- Au₄Cu₃MnCs (No. 8): r²SCAN shear elastic modulus 17 GPa, elastic modulus (E) 48 GPa
- ZnCo₂Ce (No. 225): PBE cell volume per atom 15.4 Å^3/atom
- Ru₂B (No. 194): r²SCAN shear elastic modulus 160 GPa, elastic modulus (E) 410 GPa
- BeNaBO₃ (No. 2): r²SCAN total magnetic moment per atom 0.00 Bohr magnetons per atom